First-principles data

When TaNb2Rh (Ama2, No. 40) is calculated with r2SCAN, the unscreened free-carrier plasma energy ħω_p is 3.75 eV, the lowest plasmon energy is 10.47 eV, the plasmonic quality factor −ε_1/ε_2 at 633 nm is 0.14, the solar-weighted absorptance of an optically thick sample is 33 %, the daylight transmittance of a 10 nm film is 10 % and the spectral extent of optical hyperbolicity is 0.00 eV. When graphitic zinc(II) oxide is calculated with r²SCAN shifted to the HSE06 gap, the long-wavelength index of refraction is 1.96, the ε_inf is 3.82, the refractive index at a wavelength of 589 nm is 2.03, the birefringence Δn at long wavelengths is 0.015, the birefringence at 589 nm is 0.005 and the Abbe number is 14. As measured, ZnO (P63mc) has an electronic permittivity of 3.7 (optical frequencies). As measured, ZnO (zincite, P63mc) has a refractive index of 2.013 (at 589 nm) and a size of the birefringence of 0.016 (at 589 nm, natural crystal, 99.63% ZnO). We ran r2SCAN on Nd2Ni12P7 (P-6) and found that its plasma energy is 2.03 eV, its √⟨v_F²⟩ is 2.13 ×10⁵ m/s, its ρ·λ is 28.4 ×10⁻¹⁶ Ω m², its minimum plasma energy ħω_p is 1.36 eV, its largest principal plasma frequency is 2.94 eV and its product of bulk resistivity and mean free path (ρ_0λ) along the optimal axis is 14.3 ×10⁻¹⁶ Ω m². When MnIrZn2 (Fm-3m, No. 225) is calculated with r2SCAN, the N_3d(E_F) of Mn in states/(eV·Mn atom) is 0.27, the N_5d(E_F) of Ir in states/(eV·Ir atom) is 0.31 and the N_3d(E_F) of Zn in states/(eV·Zn atom) is 0.008. When C2H12F6N6Zr (P-1) is calculated with r²SCAN+rVV10, the mean Bader effective charge Q_B of Zr is 2.87 e, the mean Bader effective charge Q_B of C is 1.84 e, the mean Bader effective charge Q_B of N is -1.31 e, the mean Bader effective charge Q_B of H is 0.50 e and the mean Bader effective charge Q_B of F is -0.77 e. When C13H10Ag3As2NO5 (P-1, No. 2) is calculated with r²SCAN+rVV10, the average Bader volume of Ag is 20.0 Å³, the average Bader volume of C is 11.7 Å³, the average Bader volume of As is 9.2 Å³, the average Bader volume of O is 15.2 Å³, the average Bader volume of N is 17.2 Å³ and the average Bader volume of H is 6.2 Å³. We ran r2SCAN on NdPuN2I (P21/m, No. 11) and found that its total magnetic moment without the 4f contribution is 0.00 μB per formula unit. We ran r²SCAN+rVV10 on Rb8CrZr6Br20 (Fm-3m) and found that its energy above the convex hull is 0.0 meV/atom, its E_coh is 3.86 eV/atom and its ρ_calc is 4.16 g cm⁻³. We ran r2SCAN on SmH3 (P-3c1) and found that its mean Bader effective charge Q_B of Sm is 1.88 e and its mean Bader effective charge Q_B of H is -0.63 e. When BaHfRuO6 (P312) is calculated with HSE06, the calculated E_g is 1.29 eV. When Y3Rh7As4 (C2/m) is calculated with r2SCAN, the plasma energy is 2.56 eV, the √⟨v_F²⟩ is 2.68 ×10⁵ m/s, the ρ·λ is 21.9 ×10⁻¹⁶ Ω m², the minimum plasma energy ħω_p is 2.13 eV, the largest principal plasma frequency is 2.99 eV and the product of bulk resistivity and mean free path (ρ_0λ) along the optimal axis is 16.7 ×10⁻¹⁶ Ω m². When La2U2Se9 (Pmma, No. 51) is calculated with r²SCAN+rVV10, the unscreened free-carrier plasma energy ħω_p is 3.39 eV, the smallest principal Drude plasma energy ħω_p is 0.17 eV, the lowest plasmon energy is 16.91 eV, the solar-weighted absorptance of an optically thick sample is 61 %, the daylight transmittance of a 10 nm film is 57 % and the spectral extent of optical hyperbolicity is 0.37 eV.